First-principles data

| formula | case | theory | remark | vertical optical emission energy, conduction band to defect, charge 0 before capture [eV] |
|---|---|---|---|---|
| monoclinic HfO₂ | substitutional mercury on the hafnium site, spin magnetic moments of 0 and 1 μB in charge states 0 and -1, respectively | HSE06 hybrid DFT | a lower electronic state was found; such energies were too low in their lab check | 0.14 |